Simulation summary

With hybrid DFT (HSE06), we obtain for LaAuAs [P63/mmc, No. 194] a computed energy gap of 0.0 eV.
With HISS, we obtain for the Zr5VRu4(110) surface [P4/mmm, No. 123] (slab thickness = 4.6 Å) (remark: not the ground state; doubtful) a computed energy gap of 0.0 eV.
With HISS, we obtain for a two-dimensional crystal of Ga2S3 [Cmc21, No. 36] (2-layer) a computed energy gap of 3.4 eV. Experimentally, bulk Ga2S3 (Cc) has a band gap of 3.2 eV.
Calculations on the Ir2CoZn(11-20) surface [R3m, No. 160] (slab thickness = 5.4 Å) with hybrid DFT (HSE06) yield a computed energy gap of 0.0 eV.
Calculations on the (100) surface of BaMnP [P4/nmm] (3.8 Å film) with PBEsol+DMFT yield a computed energy gap of 0.0 eV.
With DFT (LDA), we obtain for the Y6In5Ga(010) surface [Cmmm, No. 65] (slab thickness = 15.6 Å) a computed energy gap of 0.0 eV.
Calculations on the CsMnBiCl6(11-20) surface [P312, No. 149] (slab thickness = 13.7 Å) with AM05 yield a computed energy gap of 2.2 eV.
Calculations on MgZrPd2 [Fm-3m, No. 225] with r²SCAN+D3(BJ)-ATM yield a computed energy gap of 0.0 eV.
With optB86b-vdW, we obtain for the LaNiCuAl2(100) surface [P4/nmm, No. 129] (slab thickness = 6.3 Å) a computed energy gap of 0.0 eV.
With SG4, we obtain for BaInP [Pnma, No. 62] a computed energy gap of 0.0 eV.
Calculations on MgSc5Cu6 [Immm] with DFT-PBEsol yield a computed energy gap of 0.0 eV.
With GW (G₀W₀@r²SCAN), we obtain for the KHgTlTe(110) surface [F-43m, No. 216] (slab thickness = 8.5 Å) (remark: doubtful: the cells may differ in a second way, such as a distortion that only some of them made, so their differences needn't come from the stated change) a computed energy gap of 2.0 eV.